Computed values

With PBEsol, we obtain for the (10-12) surface of HfN [P63/mmc] a specific surface energy of 2.4 J m-2. With r2SCAN, we obtain for the (110) surface of D03 Ta3W [Fm-3m] a specific surface energy of 2.8 J m-2. With r2SCAN, we obtain for the (10-12) face of Re2CrMgLi2B6P12 [P31m] (spin-paired calculation) (remark: may be polar) a specific surface energy of 1.8 J m-2. With r2SCAN+rVV10, we obtain for the (110) surface of Zn2AuGaTe4 [I-42m] a specific surface energy of 0.4 J m-2. Calculations on the (112) face of Pd6ZrSc [P4/mmm] with r2SCAN yield a specific surface energy of 1.8 J m-2. With PBEsol, we obtain for the (110) face of Hf2MgLuN4 [Imma] a specific surface energy of 1.4 J m-2. Calculations on the (321) surface of Ba4Bi2Te [I-42d] with r2SCAN+rVV10 yield a specific surface energy of 0.6 J m-2. Calculations on the (11-20) surface of LaSi2 [P6/mmm] with r2SCAN yield a specific surface energy of 0.7 J m-2. With r2SCAN, we obtain for the (100) face of orthorhombic perovskite lanthanum gallate a specific surface energy of 1.3 J m-2. Calculations on the (0001) face of Ta2SnSe4 [R-3m] with r2SCAN+rVV10 yield a specific surface energy of 0.2 J m-2. Calculations on the (113) face of Al3Ta5 [P-4m2] with r2SCAN yield a specific surface energy of 2.4 J m-2. Calculations on the (10-11) face of AlRh4Mg3 [R-3m] with r2SCAN yield a specific surface energy of 2.0 J m-2. With r2SCAN+rVV10, we obtain for the (10-3) face of Be4MgSe5 [P21] a specific surface energy of 0.6 J m-2. With r2SCAN, we obtain for the (010) face of MoW2B6 [Cmcm] a specific surface energy of 3.2 J m-2. Calculations on the (112) face of TaIrRbO6 [P4122] with r2SCAN (remark: perhaps lowered by a distortion) yield a specific surface energy of 0.8 J m-2. With r2SCAN+rVV10, we obtain for the (10-13) face of Sr5P3H [P63/mcm] (remark: perhaps lowered by a distortion) a specific surface energy of 0.8 J m-2. Calculations on the (210) face of WTi [Fd-3m] with PBEsol yield a specific surface energy of 2.8 J m-2. With r2SCAN, we obtain for the (110) face of Nb2Ti2PbBa2TlO12 [P-4m2] a specific surface energy of 0.9 J m-2. With r2SCAN, we obtain for the (321) face of Ir3Ba4LiN6 [Im-3m] (remark: may be polar) a specific surface energy of 0.8 J m-2. Calculations on the (201) face of CuCsO [Pnma] with r2SCAN+U yield a specific surface energy of 0.3 J m-2. With r2SCAN, we obtain for the (101) face of NbTi4N5 [C2/m] a specific surface energy of 1.4 J m-2. Calculations on the (223) surface of Cs2CdGeTe4 [C2/c] with r2SCAN+rVV10 (remark: perhaps lowered by a distortion) yield a specific surface energy of 0.3 J m-2. With r2SCAN, we obtain for the (33-1) face of Al2GaP3 [Cc] a specific surface energy of 1.0 J m-2. Calculations on the (01-15) surface of BeAlAsTe [R3m] with r2SCAN (remark: may be polar) yield a specific surface energy of 0.9 J m-2. With r2SCAN+D4, we obtain for the (10-14) surface of GeBr2 [R-3m] a specific surface energy of 0.1 J m-2. Calculations on the (20-3) surface of RuN3F2 [C2/m] with r2SCAN+rVV10 yield a specific surface energy of 0.1 J m-2. Calculations on the (001) surface of In2TiSe5 [P-1] with r2SCAN+rVV10 yield a specific surface energy of 0.3 J m-2. With r2SCAN, we obtain for the (0001) face of hexagonal zinc metatitanate a specific surface energy of 0.7 J m-2. Calculations on the (110) face of spinel zinc gallate [Fd-3m] with r2SCAN yield a specific surface energy of 1.6 J m-2. Calculations on the (201) face of SnZnOs4Ta2 [P4/mmm] with r2SCAN yield a specific surface energy of 2.8 J m-2. Calculations on the (210) face of tetragonal PTO with r2SCAN yield a specific surface energy of 0.9 J m-2. With r2SCAN+rVV10, we obtain for the (2-1-16) face of Bi2PTe3IBr2 [P31m] a specific surface energy of 0.4 J m-2.